DFT results

[r²SCAN] BaBeSiO2F4 in P21: net moment = 0.00 μB per atom